PBEsol predicts that perovskite AgNbO3 (stress-free, space group P21/c, pseudocubic axes a ≤ b ≤ c) (remark: not checked against measurements) has an average cation–anion–cation bond angle between linked octahedra of 157.1 degrees and a largest departure of a unit-cell angle from 90° of 1.4 degrees.